DFT results

compound & symmetry & theory & remark & mean electron mass [electron masses] \\
\hline
CsKLi2Te2 & P4mm & HSE & - & 0.27 \\
hafnium zirconium tin selenide (Hf2ZrSnSe8) & P3m1, no. 156 & r2SCAN+D3(BJ)-ATM & - & 0.50 \\
CaCu2SiS4 & I-42m, no. 121 & HSE & doubtful & 0.62 \\
ScAuS2 & P3m1 & AM05 & - & 0.82 \\